Computed values

We ran ωB97M-V//ωB97X-D3(BJ) on the gas-phase dissociative ionization e⁻ + Pd(allyl)(OH) → Pd(allyl)⁺ + OH + 2 e⁻ (remark: not checked against measurements) and found that its thermodynamic energy threshold E_thr at 0 K is 9.56 eV.
We ran B2GP-PLYP-D3(BJ)//ωB97X-D3(BJ) on the gas-phase ion-pair formation e⁻ + Si(OH)3(OMe) → Si(OH)2(OMe)⁺ + OH⁻ + e⁻ (remark: not checked against measurements) and found that its thermodynamic energy threshold E_thr at 0 K is 10.50 eV.
When the gas-phase electron-impact dissociative ionization SiCl3(OCH2CF3) + e⁻ → Cl⁺ + SiCl2(OCH2CF3) + 2e⁻ is calculated with B2GP-PLYP-D3(BJ)//ωB97X-D3(BJ) (remark: not checked against measurements), the thermodynamic energy threshold E_thr at 0 K is 17.60 eV.
We ran B2GP-PLYP-D3(BJ)//ωB97X-D3(BJ) on the EI fragmentation pathway BS + e⁻ → B⁺ + S + 2e⁻ (gas phase) (remark: not checked against measurements) and found that its thermodynamic energy threshold E_thr at 0 K is 14.19 eV.
We ran r²SCAN-D4//ωB97X-D3(BJ) on the gas-phase ion-pair dissociation e⁻ + RhH(CO) → Rh(CO)⁺ + H⁻ + e⁻ (remark: not checked against measurements) and found that its thermodynamic energy threshold E_thr at 0 K is 10.18 eV.
When the gas-phase dissociative electron attachment e⁻ + ZrCp(NH2) → ZrCp + NH2⁻ is calculated with ωB97M-V//ωB97X-D3(BJ) (remark: not checked against measurements; a ground state's spin is unsure), the thermodynamic energy threshold E_thr at 0 K is 3.76 eV.
When H⁻ production by DEA to gas-phase BiH3 with BiH2 as the neutral fragment is calculated with B2GP-PLYP-D3(BJ)//ωB97X-D3(BJ) (remark: not checked against measurements), the thermodynamic energy threshold E_thr at 0 K is 1.87 eV.
We ran PBE0-D3(BJ)//ωB97X-D3(BJ) on electron-impact ion-pair formation from gas-phase Ni(CO)2(PF3) yielding Ni(CO)2⁺ and PF3⁻ (remark: not checked against measurements; the double hybrid and the other functionals disagree) and found that its thermodynamic energy threshold E_thr at 0 K is 9.03 eV.
We ran CCSD(T)//ωB97X-D3(BJ) on the gas-phase dissociative electron attachment e⁻ + GeH3Ph → GeH3⁻ + Ph (remark: not checked against measurements) and found that its thermodynamic energy threshold E_thr at 0 K is 2.17 eV.
When the gas-phase dissociative electron attachment e⁻ + SbF2Br → SbF2 + Br⁻ is calculated with ωB97M-V//ωB97X-D3(BJ) (remark: not checked against measurements), the thermodynamic energy threshold E_thr at 0 K is -0.30 eV.
We ran ωB97M-V//ωB97X-D3(BJ) on the gas-phase dissociative ionization e⁻ + AlMe2Ph → AlMe2⁺ + Ph + 2 e⁻ (remark: not checked against measurements) and found that its thermodynamic energy threshold E_thr at 0 K is 10.12 eV.
We ran CCSD(T)//ωB97X-D3(BJ) on H⁻ production by DEA to gas-phase V(O)H with VO as the neutral fragment (remark: not checked against measurements; some of this molecule's thresholds have a large triples correction) and found that its thermodynamic energy threshold E_thr at 0 K is 1.79 eV.